Calculated properties

| formula | space group | case | theory | result |
|---|---|---|---|---|
| Cu4Si | Im-3m | - | HISS | density of states within about 0.2 eV of the Fermi level 0.115 states/eV per atom |
| Co$_3$RuSc$_2$ | R$\bar{3}$m | - | HSE06 | density of states within about 0.2 eV of the Fermi level 0.355 states/eV per atom; spin polarisation near the Fermi level -14.35 %; largest spin moment on one atom 2.067 μB |
| Si$_2$Ti$_2$V | P4/mbm | uniaxially strained by +1% along [110] | LDA (VWN) | density of states within about 0.2 eV of the Fermi level 0.570 states/eV per atom |
| Y4AsS3 | I4/mmm | - | BEEF-vdW | density of states within about 0.2 eV of the Fermi level 0.421 states/eV per atom |